DFT results

| Formula | Space group | observed | Method | Magnetic moment [μ_B/atom] |
|---|---|---|---|---|
| β-iron monoboride | - | saturation moment per atom 0.56 μB (extrapolated to 0 K) | optB86b-vdW | 0.6 |
| iron diantimonide | Pnnm | - | PBE | 0.3 |